RaAc2Te3S3 (P21/m, monoclinic)
functional: r²SCAN+rVV10, for the best-conducting or the mean polarisation
energy of the lowest plasmon for the best-conducting or the mean polarisation: 2.67 eV

Na3SrNiGe (P4/nmm, tetragonal), wavelength: 633, thickness: 10
functional: PBEsol, for the best-conducting or the mean polarisation
energy of the lowest plasmon for the best-conducting or the mean polarisation: 5.35 eV

RhAu3Sn4 (P-3m1, trigonal)
functional: r²SCAN+rVV10, for the best-conducting or the mean polarisation
energy of the lowest plasmon for the best-conducting or the mean polarisation: 12.92 eV

Ni5Te4 (Pmm2), wavelength: 633, thickness: 10
functional: r²SCAN, for the best-conducting or the mean polarisation
remark: above a zero of ε1 at 3.15 eV that is too damped to count
energy of the lowest plasmon for the best-conducting or the mean polarisation: 17.49 eV

PdGaO2 (R-3m, rhombohedral), wavelength: 633, thickness: 10
functional: r²SCAN+rVV10, for the best-conducting or the mean polarisation
energy of the lowest plasmon for the best-conducting or the mean polarisation: 3.07 eV
photon energy at which transitions between bands give an ε2 of 1 for the best-conducting or the mean polarisation: 0.59 eV

ThCl2 (P-3m1, trigonal)
functional: r²SCAN+rVV10, for the best-conducting or the mean polarisation
energy of the lowest plasmon for the best-conducting or the mean polarisation: 2.53 eV

L21 MgNi2Sb
functional: r²SCAN, for the best-conducting or the mean polarisation
energy of the lowest plasmon for the best-conducting or the mean polarisation: 1.29 eV

Nb4Tc3Pd (Im-3m, cubic)
functional: r²SCAN+rVV10, for the best-conducting or the mean polarisation
energy of the lowest plasmon for the best-conducting or the mean polarisation: 10.43 eV

TiNbS4 (P2/m, monoclinic)
functional: r²SCAN, for the best-conducting or the mean polarisation
remark: above a zero of ε1 at 1.14 eV that is too damped to count
energy of the lowest plasmon for the best-conducting or the mean polarisation: 20.85 eV

KSc2Cu3P4 (P3m1, trigonal)
functional: r²SCAN+rVV10, for the best-conducting or the mean polarisation
remark: above a zero of ε1 at 1.48 eV that is too damped to count
energy of the lowest plasmon for the best-conducting or the mean polarisation: 15.86 eV

LiTlIn (P4mm, tetragonal)
functional: r²SCAN, for the best-conducting or the mean polarisation
energy of the lowest plasmon for the best-conducting or the mean polarisation: 10.62 eV

YCoSi2 (Cmcm, orthorhombic)
functional: r²SCAN, for the best-conducting or the mean polarisation
energy of the lowest plasmon for the best-conducting or the mean polarisation: 17.26 eV

CsCu12Se12 (Fmmm, orthorhombic)
functional: r²SCAN+rVV10, for the best-conducting or the mean polarisation
energy of the lowest plasmon for the best-conducting or the mean polarisation: 2.08 eV

CaMg4Hg (Cmcm, orthorhombic)
functional: r²SCAN, for the best-conducting or the mean polarisation
energy of the lowest plasmon for the best-conducting or the mean polarisation: 10.08 eV

Li6NiZn2Ge3 (Imm2, orthorhombic)
functional: r²SCAN, for the best-conducting or the mean polarisation
energy of the lowest plasmon for the best-conducting or the mean polarisation: 1.72 eV

Ba2NbO4 (I4/mmm, tetragonal), wavelength: 633, thickness: 10
functional: PBEsol, for the best-conducting or the mean polarisation
energy of the lowest plasmon for the best-conducting or the mean polarisation: 1.77 eV